According to HSE06+D3(BJ), the (101) surface of Bi2O2Se (I4/mmm) (7.4 Å film) has a computed minimum direct band gap of 2.597 eV.